We ran r²SCAN on an O atom (bonded to 1 Ga and 2 Zn; 3.25 Å from the defect) at interstitial H (charge +1; as a hydroxyl; nearest metals Ga at 2.4 Å, Zn at 2.5 Å, Ga at 2.7 Å, Ga at 3.4 Å and Zn at 3.5 Å) in low-density non-crystalline InGaZnO4 (mass density 5.24 g/cm³) (remark: such values missed their lab check; a learned potential made the glass) and found that its ¹⁷O quadrupole coupling constant (C_Q) is 5.07 MHz and its quadrupolar asymmetry parameter ηQ is 0.13.
When an O atom (bonded to 1 In, 1 Ga and 2 Zn at 1.88 to 2.14 Å) in a-In–Ga–Zn–O with cation ratio In:Ga:Zn = 1:4:1 (sample 1, generated by quenching, no defect introduced) is calculated with r2SCAN with semicore states (remark: such values missed their lab check; a learned potential made the glass), the ¹⁷O quadrupole coupling constant (C_Q) is -1.14 MHz.